formula; symmetry; theory; remark; energy of formation [eV per atom]
tetragonal IrPt; I41/amd, tetragonal; r2SCAN+SOC; doubtful: it includes the strain energy of another functional's geometry; 0.1